DFT results

Crystal	Case	Functional	Remark	⁶⁷Zn electric quadrupole coupling e²qQ/h [MHz]	net spin within the atom's Voronoi cell [electrons]
wurtzite zinc oxide	Os_Zn, charge +1, spin 3/2, about Cs symmetry, nucleus: Zn with 4 O at 1.95 Å, 3.47 Å from the atom with the most spin, mean of 2 alike	PBEsol on HSE06 geometries	the ground state is unsure	11.5	0.021